Calculations on the aqueous reaction H2O2 + [SiH(OH)(BH3)(SiH3)]⁻ → H2O + [Si(OH)2(BH3)(SiH3)]⁻ (undissociated molecules at 1 mol/L in pure water, no explicit solvent) with ωB97M-V/C-PCM//B3LYP-D4 (remark: checked against only a few measurements) yield a Gibbs energy of reaction at 25 °C of -429.0 kJ/mol.